Relaxed structures from a DFT study of Si on Ge's site at the Lomer edge dislocation in Ge (Fd-3m)

They can include metastable forms and reference structures, such as a clean host or a free molecule. Learned potentials proposed many of the starting structures, and made any amorphous part.

The defect in the dipole's cell (Ge559Si), relaxed in r2SCAN:
560
Lattice="19.962 -20.1924 -2.0262 19.9653 20.1924 1.9898 0 0 16.0607" pbc="T T T"
Ge 20.046 -18.036 -0.018
Ge 22.151 -16.591 -0.021
Ge 18.169 -16.55 -0.018
Ge 20.487 -12.271 -0.019
Ge 24.499 -12.271 -0.024
Ge 16.585 -12.211 -0.014
Ge 12.652 -12.094 -0.017
Ge 10.644 -10.764 -0.011
Ge 14.656 -10.77 -0.017
Ge 18.557 -10.793 -0.016
Ge 22.497 -10.821 -0.022
Ge 26.568 -10.847 -0.026
Ge 8.647 -6.773 -0.008
Ge 12.641 -6.772 -0.012
Ge 16.517 -6.609 -0.014
Ge 20.392 -6.492 -0.019
Ge 24.426 -6.451 -0.024
Ge 28.557 -6.305 -0.027
Ge 32.66 -6.305 -0.03
Ge 10.643 -5.475 -0.01
Ge 6.783 -5.265 -0.008
Ge 14.505 -5.265 -0.012
Ge 18.353 -5.058 -0.017
Ge 22.333 -5.033 -0.021
Ge 26.398 -4.955 -0.025
Ge 34.818 -4.955 -0.032
Ge 30.608 -4.772 -0.029
Ge 9.399 -1.311 -0.01
Ge 11.891 -1.312 -0.011
Ge 5.636 -0.822 -0.004
Ge 15.652 -0.821 -0.016
Ge 1.605 -0.747 -0.002
Ge 19.685 -0.747 -0.018
Ge 23.726 -0.692 -0.021
Ge 37.492 -0.691 -0.036
Ge 27.831 -0.547 -0.028
Ge 33.387 -0.547 -0.035
Ge 19.683 -19.444 1.989
Ge 22.333 -15.157 1.987
Ge 18.353 -15.132 1.99
Ge 20.392 -13.699 1.988
Ge 24.423 -13.738 1.983
Ge 16.516 -13.582 1.993
Ge 10.644 -9.428 1.997
Ge 14.658 -9.429 1.992
Ge 18.558 -9.399 1.992
Ge 22.498 -9.368 1.985
Ge 26.569 -9.342 1.982
Ge 30.608 -9.333 1.979
Ge 8.631 -8.104 1.999
Ge 12.656 -8.103 1.995
Ge 16.583 -7.982 1.992
Ge 20.486 -7.919 1.989
Ge 24.499 -7.918 1.984
Ge 28.582 -7.825 1.98
Ge 10.644 -4.174 1.998
Ge 6.871 -3.904 2
Ge 14.42 -3.904 1.996
Ge 18.17 -3.641 1.99
Ge 22.153 -3.599 1.986
Ge 26.269 -3.49 1.981
Ge 34.949 -3.491 1.974
Ge 30.61 -3.235 1.978
Ge 8.872 -2.598 1.998
Ge 12.417 -2.6 1.997
Ge 5.192 -2.22 2.003
Ge 16.096 -2.219 1.992
Ge 20.046 -2.155 1.99
Ge 24.068 -2.11 1.987
Ge 37.148 -2.109 1.972
Ge 28.239 -1.964 1.981
Ge 32.978 -1.964 1.974
Ge 8.274 1.971 2.001
Ge 13.016 1.971 1.994
Ge 4.105 2.112 2.005
Ge 17.185 2.113 1.99
Ge 21.206 2.157 1.987
Ge 25.157 2.222 1.985
Ge 36.061 2.223 1.974
Ge 28.837 2.604 1.98
Ge 32.38 2.602 1.979
Ge 10.644 3.24 1.998
Ge 6.302 3.496 2.001
Ge 14.986 3.496 1.994
Ge 19.1 3.602 1.99
Ge 23.083 3.643 1.987
Ge 26.833 3.907 1.981
Ge 34.382 3.907 1.977
Ge 30.609 4.177 1.97
Ge 8.62 7.828 1.999
Ge 12.672 7.828 1.996
Ge 16.754 7.921 1.993
Ge 20.767 7.922 1.988
Ge 24.668 7.982 1.984
Ge 28.602 8.098 1.976
Ge 10.645 9.337 1.998
Ge 14.684 9.345 1.995
Ge 18.755 9.371 1.991
Ge 22.695 9.401 1.985
Ge 26.597 9.421 1.98
Ge 24.738 13.584 1.984
Ge 16.83 13.741 1.993
Ge 20.861 13.701 1.989
Ge 22.9 15.134 1.987
Ge 18.92 15.16 1.99
Ge 20.047 -18.036 3.997
Ge 22.152 -16.591 3.994
Ge 18.169 -16.55 3.997
Ge 20.487 -12.271 3.996
Ge 24.499 -12.271 3.991
Ge 16.585 -12.211 4.001
Ge 12.656 -12.088 4.003
Ge 10.644 -10.763 4.005
Ge 14.659 -10.766 4.002
Ge 18.557 -10.793 3.999
Ge 22.497 -10.82 3.993
Ge 26.568 -10.847 3.989
Ge 8.647 -6.774 4.007
Ge 12.641 -6.773 4.003
Ge 16.515 -6.612 4.001
Ge 20.392 -6.492 3.996
Ge 24.426 -6.45 3.991
Ge 28.557 -6.305 3.988
Ge 32.66 -6.305 3.985
Ge 10.643 -5.476 4.005
Ge 6.784 -5.266 4.007
Ge 14.505 -5.266 4.003
Ge 18.351 -5.06 3.998
Ge 22.333 -5.033 3.994
Ge 26.399 -4.954 3.989
Ge 34.817 -4.954 3.982
Ge 30.608 -4.772 3.986
Ge 9.399 -1.311 4.005
Ge 11.891 -1.312 4.005
Ge 5.636 -0.822 4.011
Ge 15.652 -0.821 3.999
Ge 1.605 -0.746 4.013
Ge 19.685 -0.746 3.997
Ge 23.726 -0.693 3.994
Ge 37.493 -0.691 3.979
Ge 27.83 -0.551 3.99
Ge 33.388 -0.551 3.983
Ge 7.865 0.555 4.009
Ge 13.424 0.556 4.002
Ge 3.761 0.694 4.012
Ge 17.528 0.695 3.998
Ge 21.568 0.749 3.995
Ge 25.601 0.824 3.993
Ge 35.617 0.825 3.981
Ge 29.363 1.316 3.987
Ge 31.854 1.315 3.987
Ge 10.645 4.776 4.005
Ge 6.435 4.959 4.009
Ge 14.855 4.958 4.002
Ge 18.92 5.036 3.997
Ge 22.9 5.06 3.994
Ge 26.747 5.268 3.989
Ge 34.47 5.267 3.985
Ge 30.61 5.476 3.983
Ge 8.593 6.309 4.006
Ge 12.696 6.309 4.004
Ge 16.828 6.454 4.001
Ge 20.861 6.494 3.996
Ge 24.736 6.611 3.991
Ge 28.612 6.773 3.988
Ge 32.606 6.775 3.985
Ge 18.756 10.824 3.999
Ge 22.696 10.795 3.993
Ge 26.595 10.763 3.988
Ge 14.685 10.85 4.002
Ge 24.671 12.211 3.99
Ge 16.754 12.274 4.001
Ge 20.766 12.274 3.996
Ge 12.671 12.368 4.004
Ge 19.102 16.594 3.998
Ge 23.085 16.551 3.995
Ge 21.207 18.037 3.995
Ge 19.683 -19.444 6.004
Ge 22.333 -15.157 6.002
Ge 18.353 -15.132 6.005
Ge 20.392 -13.699 6.003
Ge 24.423 -13.738 5.999
Ge 16.516 -13.582 6.009
Ge 10.644 -9.428 6.013
Ge 14.658 -9.429 6.012
Ge 18.558 -9.399 6.007
Ge 22.498 -9.368 6.001
Ge 26.569 -9.342 5.997
Ge 30.608 -9.333 5.994
Ge 8.631 -8.104 6.015
Ge 12.656 -8.103 6.011
Ge 16.583 -7.982 6.01
Ge 20.486 -7.919 6.004
Ge 24.5 -7.917 5.999
Ge 28.582 -7.824 5.996
Ge 10.644 -4.174 6.012
Ge 6.871 -3.904 6.014
Ge 14.42 -3.904 6.011
Ge 18.17 -3.641 6.004
Ge 22.153 -3.599 6.002
Ge 26.268 -3.492 5.998
Ge 34.95 -3.493 5.991
Ge 30.61 -3.236 5.994
Ge 8.872 -2.598 6.013
Ge 12.417 -2.6 6.012
Ge 5.192 -2.22 6.018
Ge 16.096 -2.219 6.007
Ge 20.046 -2.155 6.004
Ge 24.068 -2.11 6.002
Ge 37.148 -2.11 5.987
Ge 28.238 -1.967 5.998
Ge 32.979 -1.968 5.991
Ge 8.274 1.971 6.016
Ge 13.016 1.971 6.009
Ge 4.105 2.112 6.02
Ge 17.185 2.113 6.005
Ge 21.206 2.157 6.002
Ge 25.157 2.221 6
Ge 36.061 2.222 5.989
Ge 28.836 2.604 5.995
Ge 32.381 2.602 5.994
Ge 10.644 3.24 6.013
Ge 6.303 3.496 6.016
Ge 14.986 3.496 6.01
Ge 19.1 3.602 6.005
Ge 23.083 3.643 6.002
Ge 26.833 3.907 5.997
Ge 34.383 3.907 5.993
Ge 30.609 4.177 5.995
Ge 8.62 7.828 6.014
Ge 12.672 7.828 6.011
Ge 16.754 7.922 6.008
Ge 20.767 7.922 6.003
Ge 24.668 7.982 5.999
Ge 28.598 8.104 5.997
Ge 10.645 9.337 6.013
Ge 14.684 9.346 6.01
Ge 18.755 9.371 6.007
Ge 22.695 9.401 6
Ge 26.593 9.426 5.998
Ge 24.739 13.581 5.998
Ge 16.829 13.742 6.008
Ge 20.861 13.701 6.004
Ge 22.902 15.132 6.002
Ge 18.92 15.16 6.005
Ge 20.046 -18.036 8.012
Ge 22.151 -16.591 8.009
Ge 18.169 -16.55 8.012
Ge 20.487 -12.271 8.011
Ge 24.499 -12.271 8.006
Ge 16.585 -12.211 8.016
Ge 12.652 -12.094 8.024
Ge 10.644 -10.764 8.021
Ge 14.656 -10.77 8.02
Ge 18.557 -10.793 8.014
Ge 22.497 -10.821 8.008
Ge 26.568 -10.847 8.004
Ge 8.647 -6.773 8.022
Ge 12.641 -6.772 8.018
Ge 16.517 -6.609 8.016
Ge 20.392 -6.492 8.011
Ge 24.426 -6.45 8.007
Ge 28.557 -6.305 8.003
Ge 32.66 -6.305 8.001
Ge 10.643 -5.475 8.02
Ge 6.783 -5.265 8.022
Ge 14.505 -5.265 8.018
Ge 18.353 -5.058 8.013
Ge 22.333 -5.033 8.01
Ge 26.399 -4.954 8.006
Ge 34.817 -4.954 7.999
Ge 30.608 -4.772 8.002
Ge 9.399 -1.311 8.02
Ge 11.891 -1.312 8.02
Ge 5.636 -0.822 8.026
Ge 15.652 -0.821 8.014
Ge 1.605 -0.747 8.028
Ge 19.685 -0.747 8.012
Ge 23.726 -0.693 8.009
Ge 37.493 -0.691 7.995
Ge 27.83 -0.551 8.006
Ge 33.388 -0.551 7.999
Ge 7.865 0.555 8.024
Ge 13.424 0.555 8.017
Ge 3.761 0.694 8.027
Ge 17.528 0.695 8.013
Ge 21.568 0.748 8.01
Ge 25.601 0.824 8.008
Ge 35.617 0.825 7.996
Ge 29.363 1.316 8.002
Ge 31.854 1.315 8.002
Ge 10.645 4.776 8.02
Ge 6.435 4.959 8.024
Ge 14.855 4.958 8.017
Ge 18.92 5.036 8.013
Ge 22.9 5.06 8.009
Ge 26.747 5.268 8.005
Ge 34.47 5.267 8.001
Ge 30.61 5.476 8.008
Ge 8.593 6.309 8.022
Ge 12.696 6.309 8.019
Ge 16.828 6.454 8.016
Ge 20.861 6.494 8.012
Ge 24.736 6.611 8.006
Ge 28.612 6.773 8.005
Ge 32.605 6.774 8.001
Ge 18.756 10.824 8.014
Ge 22.696 10.795 8.008
Ge 26.595 10.763 8.008
Ge 14.685 10.851 8.018
Ge 24.671 12.211 8.007
Ge 16.754 12.275 8.016
Ge 20.766 12.274 8.011
Ge 12.671 12.368 8.019
Ge 19.102 16.594 8.013
Ge 23.085 16.551 8.009
Ge 21.207 18.037 8.01
Ge 19.683 -19.444 10.02
Ge 22.333 -15.157 10.017
Ge 18.353 -15.133 10.021
Ge 20.392 -13.699 10.018
Ge 24.423 -13.738 10.014
Ge 16.517 -13.581 10.024
Ge 10.644 -9.427 10.028
Ge 14.66 -9.425 10.024
Ge 18.558 -9.398 10.022
Ge 22.498 -9.368 10.016
Ge 26.569 -9.342 10.012
Ge 30.608 -9.333 10.009
Ge 8.631 -8.103 10.03
Ge 12.656 -8.102 10.026
Ge 16.585 -7.98 10.023
Ge 20.486 -7.919 10.019
Ge 24.499 -7.918 10.014
Ge 28.582 -7.825 10.011
Ge 10.644 -4.173 10.028
Ge 6.871 -3.904 10.03
Ge 14.42 -3.904 10.026
Ge 18.17 -3.64 10.02
Ge 22.153 -3.599 10.017
Ge 26.269 -3.49 10.014
Ge 34.949 -3.491 10.007
Ge 30.61 -3.235 10.01
Ge 8.872 -2.598 10.028
Ge 12.417 -2.6 10.027
Ge 5.192 -2.219 10.033
Ge 16.096 -2.218 10.022
Ge 20.047 -2.154 10.02
Ge 24.068 -2.11 10.017
Ge 37.148 -2.109 10.002
Ge 28.239 -1.963 10.015
Ge 32.978 -1.964 10.008
Ge 8.274 1.971 10.031
Ge 13.016 1.971 10.024
Ge 4.105 2.112 10.035
Ge 17.185 2.113 10.02
Ge 21.206 2.157 10.017
Ge 25.157 2.222 10.015
Ge 36.061 2.222 10.004
Ge 28.837 2.604 10.01
Ge 32.38 2.602 10.01
Ge 10.644 3.24 10.028
Ge 6.303 3.496 10.031
Ge 14.986 3.496 10.025
Ge 19.1 3.602 10.021
Ge 23.083 3.643 10.017
Ge 26.833 3.907 10.013
Ge 34.382 3.907 10.009
Ge 30.609 4.177 10.021
Ge 8.62 7.828 10.029
Ge 12.672 7.828 10.027
Ge 16.754 7.922 10.023
Ge 20.767 7.922 10.019
Ge 24.668 7.982 10.014
Ge 28.602 8.097 10.017
Ge 10.645 9.337 10.028
Ge 14.684 9.346 10.025
Ge 18.755 9.371 10.022
Ge 22.696 9.401 10.015
Ge 26.597 9.421 10.017
Ge 24.738 13.584 10.014
Ge 16.829 13.742 10.024
Ge 20.861 13.701 10.019
Ge 22.9 15.134 10.017
Ge 18.92 15.16 10.02
Ge 20.043 -18.035 12.027
Ge 22.149 -16.591 12.024
Ge 18.165 -16.55 12.027
Ge 20.487 -12.271 12.027
Ge 24.499 -12.271 12.021
Ge 16.585 -12.21 12.031
Ge 12.657 -12.088 12.034
Ge 10.644 -10.764 12.036
Ge 14.66 -10.765 12.032
Ge 18.558 -10.793 12.03
Ge 22.497 -10.821 12.023
Ge 26.568 -10.847 12.02
Ge 8.647 -6.773 12.037
Ge 12.641 -6.772 12.034
Ge 16.517 -6.609 12.031
Ge 20.392 -6.492 12.026
Ge 24.426 -6.451 12.022
Ge 28.557 -6.305 12.018
Ge 32.66 -6.305 12.016
Ge 10.643 -5.474 12.035
Ge 6.783 -5.265 12.037
Ge 14.506 -5.265 12.033
Ge 18.353 -5.058 12.028
Ge 22.333 -5.033 12.025
Ge 26.398 -4.955 12.021
Ge 34.818 -4.955 12.014
Ge 30.608 -4.772 12.017
Ge 9.399 -1.311 12.036
Ge 11.891 -1.311 12.035
Ge 5.636 -0.822 12.041
Ge 15.652 -0.821 12.03
Ge 1.605 -0.746 12.043
Ge 19.685 -0.746 12.028
Ge 23.726 -0.693 12.025
Ge 37.492 -0.691 12.01
Ge 27.831 -0.547 12.024
Ge 33.387 -0.546 12.017
Ge 7.864 0.555 12.039
Ge 13.424 0.556 12.032
Ge 3.76 0.694 12.043
Ge 17.528 0.695 12.028
Ge 21.569 0.749 12.025
Ge 25.601 0.825 12.023
Ge 35.617 0.825 12.011
Ge 29.363 1.322 12.021
Ge 31.853 1.321 12.021
Ge 10.645 4.776 12.036
Ge 6.435 4.958 12.039
Ge 14.856 4.958 12.032
Ge 18.921 5.036 12.028
Ge 22.9 5.06 12.025
Ge 26.746 5.27 12.02
Ge 34.471 5.269 12.016
Ge 8.593 6.309 12.037
Ge 12.696 6.309 12.034
Ge 16.828 6.454 12.031
Ge 20.861 6.494 12.027
Ge 24.735 6.612 12.021
Ge 28.619 6.765 12.026
Ge 32.599 6.766 12.022
Ge 18.756 10.824 12.029
Ge 22.696 10.796 12.023
Ge 26.593 10.766 12.021
Ge 14.685 10.85 12.033
Ge 24.669 12.213 12.021
Ge 16.754 12.274 12.031
Ge 20.766 12.274 12.026
Ge 12.671 12.368 12.034
Ge 19.102 16.594 12.028
Ge 23.084 16.552 12.025
Ge 21.207 18.038 12.025
Ge 30.61 5.448 12.054
Ge 19.683 -19.444 14.035
Ge 22.333 -15.157 14.032
Ge 18.353 -15.132 14.036
Ge 20.392 -13.699 14.033
Ge 24.423 -13.738 14.029
Ge 16.517 -13.581 14.039
Ge 10.644 -9.427 14.042
Ge 14.66 -9.425 14.039
Ge 18.558 -9.398 14.037
Ge 22.498 -9.368 14.031
Ge 26.569 -9.342 14.027
Ge 30.608 -9.333 14.024
Ge 8.631 -8.103 14.045
Ge 12.656 -8.102 14.041
Ge 16.585 -7.98 14.039
Ge 20.486 -7.919 14.034
Ge 24.499 -7.918 14.029
Ge 28.582 -7.825 14.026
Ge 10.644 -4.173 14.043
Ge 6.871 -3.904 14.045
Ge 14.42 -3.904 14.041
Ge 18.17 -3.641 14.035
Ge 22.153 -3.599 14.032
Ge 26.268 -3.492 14.028
Ge 34.95 -3.492 14.021
Ge 30.61 -3.236 14.025
Ge 8.872 -2.598 14.043
Ge 12.417 -2.6 14.043
Ge 5.192 -2.219 14.048
Ge 16.096 -2.218 14.038
Ge 20.047 -2.155 14.035
Ge 24.068 -2.11 14.032
Ge 37.148 -2.11 14.017
Ge 28.238 -1.967 14.028
Ge 32.979 -1.967 14.021
Ge 8.274 1.971 14.046
Ge 13.016 1.971 14.04
Ge 17.187 2.113 14.036
Ge 21.21 2.157 14.033
Ge 25.162 2.221 14.03
Ge 36.055 2.222 14.019
Ge 28.858 2.631 14.026
Ge 32.358 2.629 14.025
Ge 10.644 3.24 14.043
Ge 6.302 3.496 14.046
Ge 14.986 3.496 14.04
Ge 19.102 3.602 14.036
Ge 23.087 3.643 14.033
Ge 26.837 3.909 14.027
Ge 34.378 3.908 14.023
Si 30.608 4.162 14.026
Ge 8.62 7.828 14.045
Ge 12.671 7.828 14.042
Ge 16.754 7.922 14.038
Ge 20.767 7.922 14.034
Ge 24.667 7.983 14.029
Ge 28.597 8.104 14.027
Ge 10.645 9.337 14.043
Ge 14.684 9.345 14.04
Ge 18.755 9.371 14.037
Ge 22.695 9.401 14.031
Ge 26.593 9.427 14.029
Ge 24.738 13.583 14.029
Ge 16.83 13.741 14.039
Ge 20.861 13.701 14.034
Ge 22.9 15.134 14.032
Ge 18.92 15.16 14.035
Ge 4.104 2.112 14.051
Ge 13.424 0.556 16.047
Ge 17.528 0.695 16.043
Ge 21.568 0.748 16.04
Ge 25.601 0.825 16.038
Ge 35.617 0.825 16.027
Ge 29.363 1.321 16.03
Ge 31.853 1.32 16.029
Ge 14.856 4.958 16.047
Ge 18.921 5.036 16.043
Ge 22.9 5.06 16.04
Ge 26.746 5.27 16.034
Ge 34.471 5.269 16.03
Ge 30.61 5.449 15.998
Ge 12.696 6.309 16.049
Ge 16.828 6.454 16.046
Ge 20.861 6.494 16.042
Ge 24.735 6.612 16.037
Ge 28.619 6.765 16.029
Ge 32.599 6.766 16.025
Ge 18.756 10.824 16.045
Ge 22.696 10.796 16.038
Ge 26.593 10.766 16.036
Ge 14.685 10.85 16.048
Ge 24.669 12.213 16.037
Ge 16.754 12.274 16.046
Ge 20.766 12.274 16.041
Ge 12.671 12.367 16.049
Ge 19.102 16.594 16.044
Ge 23.084 16.552 16.04
Ge 21.207 18.038 16.04
Ge 7.864 0.555 16.054
Ge 3.76 0.694 16.058
Ge 10.645 4.776 16.051
Ge 6.435 4.959 16.054
Ge 8.593 6.309 16.052
